Computed values

r2SCAN gives a neutral vacancy on the niobium sublattice in NbPt3 (space group I4/mmm, tetragonal) (supercell of 36 atoms, under platinum-rich conditions) an E_form of 0.60 eV. PBEsol predicts that a (11-20)-oriented surface of MgHgBeS3 (space group P3m1, trigonal) (3.9 Å thick layer) has an E_surf of 0.24 J m⁻². LDA predicts that a (1 1 0)-oriented surface of bcc Fe (11.8 Å thick layer) has a net magnetization of 2.10 μ_B/atom. HSE06 gives Mg4Te3SO16 (space group P-43m, cubic) a theoretical Eg of 4.82 eV. HSE06 gives SrAu3Zn2 (space group P6/mmm, hexagonal) a K0 of 82 GPa. HSE06+D3 predicts that a nanosheet of MgCd2Cl6 (space group C2/m, monoclinic) (1L nanosheet) has an electron affinity (EA) of 3.30 eV. HSE06 gives a neutral vacancy on the germanium sublattice (4-fold site) in Ca2AgZn4Ge3 (space group P-4m2, tetragonal) (30-site supercell, all Δμ = 0 relative to the elemental phases) (remark: doubtful: it includes the strain energy of another functional's geometry) an E_form of 1.87 eV. HSE06+D3 predicts that Hf3TiS8 (space group R-3m, rhombohedral) has an average volume per atom of 22.4 Å3/atom. DD-RSH-CAM gives Lu substituting for Mo in scheelite-type CaMoO4 (space group I41/a) (1 in 8) a theoretical gap between the highest occupied and lowest unoccupied levels of 2.009 eV, a net spin magnetisation per cell of 3 μ_B and a largest on-site spin moment of 0.668 μ_B. LDA (VWN) predicts that Ir3Rh2 (space group I4/mmm, tetragonal) has a density of states N(E) averaged over approximately EF ± 0.4 eV of 1.119 states/eV per atom. r2SCAN predicts that a neutral gold-on-platinum antisite defect in PtAu4 (space group I4/m, tetragonal) (30-site supercell) has a density of states N(E) averaged over approximately EF ± 0.4 eV of 0.310 states/eV per atom. r2SCAN+D3(BJ) predicts that Ag substituting for Zn in ZnC2O4 (space group P21/c) (1 in 4) has a net spin magnetisation per cell of 1 μ_B and a largest on-site spin moment of 0.493 μ_B. r2SCAN predicts that Mn substituting for Ti (site 1 of 3) in Ti10Ga6N (space group P-31m) (1 in 20) has a lattice parameter along the a axis of 7.541 Å, a c of 5.195 Å, an average bond length at the dopant site (8 nearest neighbors) of 2.553 Å and a lattice volume change on a per-atom basis of -1.794 %. r2SCAN gives ScNi8Au3 (space group R3m) a lattice parameter along the a axis of 4.773 Å and a c of 23.25 Å. optPBE-vdW predicts that Sc3RuCoAlGa3 (space group P-6, hexagonal) has a formation energy from the elements of -0.57 eV/atom. HSE06 gives antimony replacing selenium in MgCd3SeTe3 (space group Amm2, orthorhombic) (1 of 4 replaced) (remark: doubtful: it includes the strain energy of another functional's geometry) an energy of substitution of 2.41 eV.